HSE06 predicts that Cs<sub>2</sub>GeClBr<sub>5</sub> in I4mm has a theoretical band gap of 2.27 eV.